Task: estimate the r²SCAN result for Rb₂PtTe₂ (space group Immm).
Answer: lowest optical phonon at the zone centre (negative if imaginary) 43.23 cm⁻¹, mean electronic relative permittivity 6.095 and long-wavelength refractive index (mean over directions) 2.469

Task: estimate the optPBE-vdW result for SrCaAg₂Ga₂ (space group P3̄m1).
Answer: lowest optical phonon at the zone centre (negative if imaginary) 64.46 cm⁻¹

Task: estimate the EAM (force field) result for AgAu2 (space group C2/m).
Answer: lowest optical phonon at the zone centre (negative if imaginary) 67.12 cm⁻¹

Task: estimate the r2SCAN+D3(BJ) result for HfZr₄S₃Se₇ (space group P3m1) (ε_[112̄0] = +1%, uniaxial).
Answer: lowest optical phonon at the zone centre (negative if imaginary) 13.26 cm⁻¹